DFT results

Formula & Space group & System & Functional & Volume per atom [Å³ per atom] \\
\hline
ZnAg$_2$Sc$_3$ & P4/mmm & - & HSE06 & 20 \\
AlNb & Fd$\bar{3}$m & - & LDA & 16 \\
ZnMg$_5$O$_6$ & P4/mmm & +3% (001) biaxial strain & r2SCAN & 10 \\
TiSc$_7$ & P$\bar{6}$m2 & - & r2SCAN & 24 \\